First-principles data

4H-SiC, vacancy–O complex (V_C–O_C), polytype 4H, defect charge 0, on two C sites with C–Si distances of 1.89 Å (×4) and 1.88–1.90 Å (×4), respectively by r²SCAN (remark: such values missed their lab check; the frozen core may make Si's shifts 10 to 20% too large) => initial-state Si 2p binding-energy shift from the perfect crystal (one atom 1.3 Å from the defect's centre) -0.55 eV, initial-state Si 2p binding-energy shift from the perfect crystal (one atom 2.0 Å from the defect's centre) 1.02 eV, initial-state Si 2p binding-energy shift from the perfect crystal (mean over 2 atoms 2.4 Å from the defect's centre) -0.44 eV, initial-state Si 2p binding-energy shift from the perfect crystal (mean over 2 atoms 3.0 Å from the defect's centre) 1.02 eV, initial-state Si 2p binding-energy shift from the perfect crystal (one atom 3.5 Å from the defect's centre) -0.48 eV